Computed values

Ga3ScO6 (Cm)
functional: MACE-MPA-0 (machine-learned potential)
cell volume per atom: 10.9 Å³/atom

CuBiOTe (P4/nmm)
functional: r2SCAN
a: 4.030 Å
cell parameter along the c axis: 9.641 Å
calculated density: 8.826 g/cm³
average nearest-neighbor distance: 2.501 Å
d_min(Te–first shell): 2.648 Å
largest Te–ligand distance in the first coordination shell: 2.648 Å
experimental value: a = 4.038, c = 9.518 Å (tetragonal layered, XRD refinement)

2H-WSe2, biaxially strained by +3% in the (0001) plane
functional: PBE+D3(BJ)
frequency of the lowest Γ-point optical mode (negative values denote imaginary frequencies): 24.40 cm^-1

WSiC2 (Cm), biaxially strained by -0.8% in the (001) plane
functional: PBEsol
cell volume per atom: 11.4 Å³/atom

MnFe2CoNi8 (Pmm2)
functional: MEAM (force field)
compression modulus: 185 GPa

Zr3Ag4Ge2 (P-62m), -1% biaxial strain in the (0001) plane
functional: rVV10
DOS within ~0.2 eV of E_F: 0.444 states/eV per atom

AgBiCl4, 2D slab, lattice parameters set to NaBiCl4 values
functional: GLLB-SC
calculated electronic band gap: 3.96 eV

RbTlBi2O4 (C2), +1% [100] uniaxial strain
functional: PBE
remark: doubtful
hole effective mass (harmonic mean over directions): 1.932 m₀